Relaxed structures from a DFT study of NH2NH adsorbed on Ru(0001) precovered with 1.3 dmpd per nm²

They can include metastable forms and reference structures, such as a clean host or a free molecule. Learned potentials proposed many of the starting structures, and made any amorphous part.

A slab (C14H25N2Ru100), relaxed in rev-vdW-DF2 with the first 50 atoms held:
141
Lattice="13.5531 0 0 -6.7765 11.7373 0 0 0 25" pbc="T T F"
Ru 0 1.565 6
Ru 2.711 1.565 6
Ru 5.421 1.565 6
Ru 8.132 1.565 6
Ru 10.842 1.565 6
Ru -1.355 3.912 6
Ru 1.355 3.912 6
Ru 4.066 3.912 6
Ru 6.777 3.912 6
Ru 9.487 3.912 6
Ru -2.711 6.26 6
Ru 0 6.26 6
Ru 2.711 6.26 6
Ru 5.421 6.26 6
Ru 8.132 6.26 6
Ru -4.066 8.607 6
Ru -1.355 8.607 6
Ru 1.355 8.607 6
Ru 4.066 8.607 6
Ru 6.776 8.607 6
Ru -5.421 10.955 6
Ru -2.711 10.955 6
Ru 0 10.955 6
Ru 2.711 10.955 6
Ru 5.421 10.955 6
Ru 1.355 0.782 8.138
Ru 4.066 0.782 8.138
Ru 6.777 0.782 8.138
Ru 9.487 0.782 8.138
Ru 12.198 0.782 8.138
Ru 0 3.13 8.138
Ru 2.711 3.13 8.138
Ru 5.421 3.13 8.138
Ru 8.132 3.13 8.138
Ru 10.843 3.13 8.138
Ru -1.355 5.477 8.138
Ru 1.355 5.477 8.138
Ru 4.066 5.477 8.138
Ru 6.777 5.477 8.138
Ru 9.487 5.477 8.138
Ru -2.711 7.825 8.138
Ru 0 7.825 8.138
Ru 2.711 7.825 8.138
Ru 5.421 7.825 8.138
Ru 8.132 7.825 8.138
Ru -4.066 10.172 8.138
Ru -1.355 10.172 8.138
Ru 1.355 10.172 8.138
Ru 4.066 10.172 8.138
Ru 6.777 10.172 8.138
Ru 5.423 1.555 10.248
Ru 1.361 3.91 10.225
Ru -2.709 6.26 10.248
Ru 5.427 6.256 10.245
Ru 5.427 10.965 10.234
Ru -0.005 1.569 10.284
Ru 2.707 1.565 10.274
Ru 8.13 1.557 10.271
Ru 10.843 1.559 10.279
Ru -1.345 3.91 10.265
Ru 4.059 3.905 10.28
Ru 6.78 3.911 10.274
Ru 9.491 3.913 10.281
Ru -0.012 6.248 10.278
Ru 2.714 6.27 10.291
Ru 8.122 6.257 10.282
Ru -4.068 8.605 10.278
Ru -1.362 8.596 10.274
Ru 1.349 8.602 10.278
Ru 4.065 8.614 10.264
Ru 6.765 8.603 10.281
Ru -5.412 10.953 10.279
Ru -2.716 10.956 10.27
Ru 0.005 10.958 10.278
Ru 2.713 10.951 10.268
Ru 1.394 0.762 12.324
Ru 9.443 0.796 12.331
Ru 12.178 0.778 12.336
Ru 2.699 3.128 12.334
Ru 5.418 3.113 12.335
Ru 8.167 3.145 12.321
Ru 10.818 3.084 12.347
Ru 1.367 5.483 12.338
Ru 0.034 7.85 12.333
Ru 2.663 7.828 12.344
Ru 8.141 7.86 12.318
Ru -1.351 10.114 12.314
Ru -4.069 10.159 12.336
Ru 1.329 10.171 12.328
Ru 6.806 10.178 12.348
Ru 4.079 0.755 12.394
Ru 6.769 0.754 12.389
Ru 0.011 3.092 12.435
Ru 6.816 5.446 12.36
Ru 4.059 5.451 12.351
Ru 9.447 5.472 12.364
Ru -2.723 7.86 12.368
Ru 4.045 10.19 12.422
Ru -1.374 5.505 12.469
Ru 5.442 7.791 12.463
N 5.433 0.984 14.006
C 1.117 3.985 14.137
C -2.759 6.249 14.096
C 5.377 6.216 14.077
C 5.335 10.701 14.148
H 1.245 5.111 14.275
H 4.382 5.681 14.307
H 9.848 5.654 14.346
H 6.372 10.251 14.288
N 5.448 2.384 14.393
C -1.385 4.221 14.372
C 4.283 8.414 14.354
C -0.168 3.42 14.548
H 11.226 3.631 14.515
H 6.214 5.566 14.451
H -2.908 7.303 14.455
H 3.298 7.892 14.488
C 4.197 9.868 14.532
H 2.005 3.484 14.576
C -1.508 5.65 14.582
C 5.46 7.596 14.577
H 5.335 11.714 14.588
H 5.436 0.363 14.824
H 4.614 2.622 14.947
H 6.312 2.614 14.904
H -0.553 7.488 15.198
H 7.526 7.543 15.207
H 0.584 1.542 15.332
H 2.174 9.911 15.293
H 2.987 11.494 15.288
H 12.377 1.792 15.54
C -0.195 2.291 15.547
C -0.671 6.448 15.548
C 3.141 10.417 15.458
C 6.553 7.925 15.56
H 0.327 6.023 15.707
H 6.655 9 15.748
H -1.181 6.473 16.529
H 6.327 7.441 16.528
H 3.434 10.263 16.514
H -0.032 2.681 16.57

A slab (C14H25N2Ru100), relaxed in rev-vdW-DF2 with the first 50 atoms held:
141
Lattice="13.5531 0 0 -6.7765 11.7373 0 0 0 25" pbc="T T F"
Ru 0 1.565 6
Ru 2.711 1.565 6
Ru 5.421 1.565 6
Ru 8.132 1.565 6
Ru 10.842 1.565 6
Ru -1.355 3.912 6
Ru 1.355 3.912 6
Ru 4.066 3.912 6
Ru 6.777 3.912 6
Ru 9.487 3.912 6
Ru -2.711 6.26 6
Ru 0 6.26 6
Ru 2.711 6.26 6
Ru 5.421 6.26 6
Ru 8.132 6.26 6
Ru -4.066 8.607 6
Ru -1.355 8.607 6
Ru 1.355 8.607 6
Ru 4.066 8.607 6
Ru 6.776 8.607 6
Ru -5.421 10.955 6
Ru -2.711 10.955 6
Ru 0 10.955 6
Ru 2.711 10.955 6
Ru 5.421 10.955 6
Ru 1.355 0.782 8.138
Ru 4.066 0.782 8.138
Ru 6.777 0.782 8.138
Ru 9.487 0.782 8.138
Ru 12.198 0.782 8.138
Ru 0 3.13 8.138
Ru 2.711 3.13 8.138
Ru 5.421 3.13 8.138
Ru 8.132 3.13 8.138
Ru 10.843 3.13 8.138
Ru -1.355 5.477 8.138
Ru 1.355 5.477 8.138
Ru 4.066 5.477 8.138
Ru 6.777 5.477 8.138
Ru 9.487 5.477 8.138
Ru -2.711 7.825 8.138
Ru 0 7.825 8.138
Ru 2.711 7.825 8.138
Ru 5.421 7.825 8.138
Ru 8.132 7.825 8.138
Ru -4.066 10.172 8.138
Ru -1.355 10.172 8.138
Ru 1.355 10.172 8.138
Ru 4.066 10.172 8.138
Ru 6.777 10.172 8.138
Ru -2.71 6.251 10.228
Ru 1.358 8.603 10.248
Ru -0.008 1.566 10.268
Ru 2.716 1.561 10.275
Ru 5.426 1.565 10.256
Ru 8.132 1.565 10.27
Ru 10.839 1.563 10.281
Ru -1.354 3.902 10.275
Ru 1.356 3.921 10.277
Ru 4.067 3.919 10.283
Ru 6.781 3.919 10.271
Ru 9.486 3.916 10.281
Ru 0.001 6.271 10.274
Ru 2.717 6.269 10.278
Ru 5.425 6.263 10.27
Ru 8.136 6.263 10.277
Ru -4.057 8.609 10.276
Ru -1.362 8.593 10.263
Ru 4.072 8.6 10.276
Ru 6.773 8.611 10.291
Ru -5.427 10.957 10.28
Ru -2.723 10.961 10.266
Ru 0.006 10.956 10.282
Ru 2.712 10.956 10.27
Ru 5.429 10.954 10.254
Ru 10.815 3.143 12.325
Ru 0.015 3.171 12.347
Ru 2.706 3.175 12.339
Ru 8.17 3.158 12.321
Ru -1.346 5.45 12.339
Ru 1.379 5.467 12.322
Ru 4.063 5.489 12.336
Ru 6.782 5.495 12.335
Ru 5.428 7.81 12.342
Ru 8.115 7.852 12.329
Ru -4.06 10.172 12.326
Ru -1.384 10.156 12.316
Ru 4.076 10.173 12.343
Ru 1.391 0.794 12.417
Ru 4.125 0.762 12.381
Ru 6.763 0.78 12.376
Ru 9.445 0.774 12.354
Ru 12.148 0.81 12.447
Ru 5.435 3.171 12.354
Ru 9.462 5.461 12.353
Ru -2.734 7.825 12.429
Ru 2.756 7.812 12.359
Ru 6.803 10.128 12.353
Ru 1.36 10.178 12.351
Ru 0.044 7.813 12.486
N 5.452 1.024 14.028
C 1.204 2.229 14.144
C -2.547 6.388 14.122
C 1.373 8.631 14.107
C 4.103 11.676 14.13
H 0.287 2.892 14.289
H -1.64 5.7 14.26
H 1.315 9.751 14.341
H 4.191 10.559 14.349
C 13.334 0.15 14.353
N 5.478 2.428 14.395
C -1.065 8.425 14.379
H 9.907 0.306 14.531
C 1.065 0.828 14.538
C -2.371 7.774 14.546
H 2.368 8.247 14.459
H -1.115 9.536 14.519
H 6.612 10.778 14.508
C 12.029 0.74 14.567
H 2.067 2.758 14.6
H 10.125 5.876 14.564
C 0.24 7.833 14.595
H 5.485 0.42 14.861
H 6.348 2.673 14.888
H 4.655 2.694 14.954
H 10.942 2.516 15.156
H 1.383 6.101 15.187
H 3.064 0.557 15.322
H -4.373 8.058 15.326
C 2.033 0.228 15.521
C 11.754 1.868 15.532
C 0.521 6.694 15.54
C -3.34 8.382 15.524
H -3.306 9.479 15.457
H -4.771 10.868 15.46
H -0.922 2.494 15.731
H -0.333 6.019 15.666
H 11.426 1.441 16.498
H 0.774 7.102 16.536
H 1.758 0.517 16.553
H -3.072 8.097 16.56

A slab (C14H25N2Ru100), relaxed in rev-vdW-DF2 with the first 50 atoms held:
141
Lattice="13.5531 0 0 -6.7765 11.7373 0 0 0 25" pbc="T T F"
Ru 0 1.565 6
Ru 2.711 1.565 6
Ru 5.421 1.565 6
Ru 8.132 1.565 6
Ru 10.842 1.565 6
Ru -1.355 3.912 6
Ru 1.355 3.912 6
Ru 4.066 3.912 6
Ru 6.777 3.912 6
Ru 9.487 3.912 6
Ru -2.711 6.26 6
Ru 0 6.26 6
Ru 2.711 6.26 6
Ru 5.421 6.26 6
Ru 8.132 6.26 6
Ru -4.066 8.607 6
Ru -1.355 8.607 6
Ru 1.355 8.607 6
Ru 4.066 8.607 6
Ru 6.776 8.607 6
Ru -5.421 10.955 6
Ru -2.711 10.955 6
Ru 0 10.955 6
Ru 2.711 10.955 6
Ru 5.421 10.955 6
Ru 1.355 0.782 8.138
Ru 4.066 0.782 8.138
Ru 6.777 0.782 8.138
Ru 9.487 0.782 8.138
Ru 12.198 0.782 8.138
Ru 0 3.13 8.138
Ru 2.711 3.13 8.138
Ru 5.421 3.13 8.138
Ru 8.132 3.13 8.138
Ru 10.843 3.13 8.138
Ru -1.355 5.477 8.138
Ru 1.355 5.477 8.138
Ru 4.066 5.477 8.138
Ru 6.777 5.477 8.138
Ru 9.487 5.477 8.138
Ru -2.711 7.825 8.138
Ru 0 7.825 8.138
Ru 2.711 7.825 8.138
Ru 5.421 7.825 8.138
Ru 8.132 7.825 8.138
Ru -4.066 10.172 8.138
Ru -1.355 10.172 8.138
Ru 1.355 10.172 8.138
Ru 4.066 10.172 8.138
Ru 6.777 10.172 8.138
Ru -2.712 6.254 10.223
Ru -5.416 10.943 10.232
Ru 0.009 1.558 10.268
Ru 2.708 1.561 10.274
Ru 5.423 1.564 10.254
Ru 8.131 1.562 10.27
Ru 10.832 1.563 10.256
Ru -1.351 3.9 10.289
Ru 1.352 3.919 10.277
Ru 4.064 3.918 10.277
Ru 6.774 3.916 10.268
Ru 9.481 3.923 10.278
Ru 0.001 6.273 10.278
Ru 2.712 6.267 10.281
Ru 5.42 6.265 10.263
Ru 8.138 6.261 10.277
Ru -4.059 8.605 10.276
Ru -1.361 8.592 10.265
Ru 1.357 8.602 10.252
Ru 4.071 8.608 10.276
Ru 6.769 8.6 10.28
Ru -2.721 10.957 10.274
Ru 0.006 10.954 10.285
Ru 2.711 10.965 10.277
Ru 5.424 10.964 10.281
Ru 0.03 3.162 12.345
Ru 2.702 3.169 12.316
Ru 8.129 3.179 12.311
Ru 1.371 5.43 12.331
Ru -1.343 5.455 12.337
Ru 4.066 5.489 12.332
Ru 6.78 5.497 12.332
Ru 9.462 5.463 12.346
Ru 5.423 7.825 12.337
Ru 8.111 7.815 12.321
Ru 4.094 10.146 12.32
Ru 6.774 10.142 12.349
Ru -4.054 10.178 12.334
Ru -1.38 10.153 12.319
Ru 1.388 0.79 12.423
Ru 4.12 0.784 12.373
Ru 6.763 0.777 12.382
Ru 9.437 0.768 12.364
Ru 10.808 3.139 12.357
Ru 5.423 3.168 12.353
Ru -2.742 7.828 12.429
Ru 2.751 7.813 12.364
Ru 1.392 10.191 12.364
Ru 12.158 0.783 12.463
Ru 0.041 7.816 12.486
N 5.44 1.028 14.026
C 10.822 1.614 14.092
C -2.537 6.407 14.126
C 1.378 8.629 14.103
C -5.595 11.148 14.144
H 10.86 2.743 14.317
H -1.624 5.729 14.261
H 1.34 9.747 14.349
H 7.05 10.47 14.283
C -0.282 1.461 14.351
N 5.451 2.432 14.393
C -1.06 8.444 14.374
C 1.022 0.811 14.532
H 9.842 1.226 14.474
H -0.243 2.575 14.486
C -2.369 7.798 14.544
H 2.372 8.231 14.451
H -1.101 9.557 14.509
C 11.976 0.852 14.581
H 10.14 5.89 14.57
C 0.24 7.843 14.596
H -4.72 10.64 14.587
H 5.459 0.424 14.859
H 4.616 2.692 14.936
H 6.311 2.684 14.9
H 1.346 6.084 15.191
H 4.128 10.816 15.199
H 2.064 2.531 15.319
H -4.367 8.084 15.339
H 2.997 1.003 15.372
C 1.996 1.443 15.495
C -3.329 8.391 15.543
H -3.279 9.491 15.524
C 0.513 6.711 15.553
C 4.941 11.47 15.558
H -0.357 6.065 15.716
H 5.822 10.846 15.747
H 11.404 0.166 16.526
H 1.669 1.286 16.541
H 0.805 7.131 16.533
H -3.063 8.067 16.568

A slab (C14H25N2Ru100), relaxed in rev-vdW-DF2 with the first 50 atoms held:
141
Lattice="13.5531 0 0 -6.7765 11.7373 0 0 0 25" pbc="T T F"
Ru 0 1.565 6
Ru 2.711 1.565 6
Ru 5.421 1.565 6
Ru 8.132 1.565 6
Ru 10.842 1.565 6
Ru -1.355 3.912 6
Ru 1.355 3.912 6
Ru 4.066 3.912 6
Ru 6.777 3.912 6
Ru 9.487 3.912 6
Ru -2.711 6.26 6
Ru 0 6.26 6
Ru 2.711 6.26 6
Ru 5.421 6.26 6
Ru 8.132 6.26 6
Ru -4.066 8.607 6
Ru -1.355 8.607 6
Ru 1.355 8.607 6
Ru 4.066 8.607 6
Ru 6.776 8.607 6
Ru -5.421 10.955 6
Ru -2.711 10.955 6
Ru 0 10.955 6
Ru 2.711 10.955 6
Ru 5.421 10.955 6
Ru 1.355 0.782 8.138
Ru 4.066 0.782 8.138
Ru 6.777 0.782 8.138
Ru 9.487 0.782 8.138
Ru 12.198 0.782 8.138
Ru 0 3.13 8.138
Ru 2.711 3.13 8.138
Ru 5.421 3.13 8.138
Ru 8.132 3.13 8.138
Ru 10.843 3.13 8.138
Ru -1.355 5.477 8.138
Ru 1.355 5.477 8.138
Ru 4.066 5.477 8.138
Ru 6.777 5.477 8.138
Ru 9.487 5.477 8.138
Ru -2.711 7.825 8.138
Ru 0 7.825 8.138
Ru 2.711 7.825 8.138
Ru 5.421 7.825 8.138
Ru 8.132 7.825 8.138
Ru -4.066 10.172 8.138
Ru -1.355 10.172 8.138
Ru 1.355 10.172 8.138
Ru 4.066 10.172 8.138
Ru 6.777 10.172 8.138
Ru -2.713 6.261 10.245
Ru -2.703 10.96 10.231
Ru -0.007 1.568 10.285
Ru 2.714 1.553 10.272
Ru 5.418 1.567 10.275
Ru 8.131 1.568 10.277
Ru 10.846 1.558 10.252
Ru -1.346 3.906 10.283
Ru 1.354 3.913 10.254
Ru 4.074 3.916 10.271
Ru 6.773 3.91 10.275
Ru 9.483 3.913 10.273
Ru -0.001 6.258 10.274
Ru 2.709 6.259 10.28
Ru 5.421 6.258 10.278
Ru 8.129 6.262 10.28
Ru -4.065 8.619 10.264
Ru -1.368 8.601 10.278
Ru 1.349 8.601 10.274
Ru 4.065 8.605 10.276
Ru 6.768 8.608 10.264
Ru -5.419 10.944 10.274
Ru 0.009 10.96 10.275
Ru 2.704 10.959 10.266
Ru 5.411 10.959 10.281
Ru 1.321 0.752 12.32
Ru 6.751 0.796 12.325
Ru 2.744 3.111 12.346
Ru 5.429 3.117 12.332
Ru 10.839 3.118 12.342
Ru -1.374 5.471 12.329
Ru 4.109 5.489 12.329
Ru 6.76 5.472 12.337
Ru 0.016 7.818 12.324
Ru 5.454 7.799 12.336
Ru 8.076 7.833 12.342
Ru 1.324 10.136 12.344
Ru -1.33 10.169 12.339
Ru 6.775 10.171 12.325
Ru 4.077 0.795 12.351
Ru 12.257 0.788 12.351
Ru 0.018 3.155 12.394
Ru 8.122 3.163 12.352
Ru 1.332 5.473 12.391
Ru 9.46 5.476 12.354
Ru 2.696 7.781 12.354
Ru 4.064 10.139 12.412
Ru -4.087 10.197 12.435
Ru 9.437 0.806 12.451
Ru -2.689 7.793 12.477
N 0.907 4.194 14.024
C 9.551 2.316 14.133
C -2.778 6.247 14.113
C 2.746 9.546 14.145
C -2.729 10.753 14.113
H 1.712 9.997 14.292
H -1.686 10.296 14.256
C 10.6 0.085 14.373
H 10.559 2.8 14.356
N 2.126 3.5 14.392
H 9.776 5.748 14.356
C -3.797 8.474 14.385
H 11.583 0.594 14.529
H 8.74 2.971 14.527
H -1.953 5.575 14.463
H 8.767 7.975 14.541
C 3.882 10.37 14.541
H 4.071 0.038 14.55
C 9.43 0.918 14.569
C -2.636 7.631 14.587
H 2.739 8.525 14.582
C -3.856 9.93 14.551
H 1.923 2.647 14.931
H 2.774 4.118 14.9
H 0.388 4.503 14.856
H 7.351 1.002 15.158
H -0.556 7.515 15.166
H 5.135 8.748 15.246
H -5.092 11.537 15.315
H 5.855 10.375 15.385
C 8.309 0.593 15.526
C -1.506 7.944 15.534
C 4.919 9.805 15.472
H 7.782 9.904 15.524
C -4.842 10.488 15.542
H -1.357 9.02 15.687
H 1.403 11.256 15.7
H 8.523 1.063 16.503
H -1.725 7.496 16.521
H 4.573 9.877 16.521
H -4.429 10.434 16.568
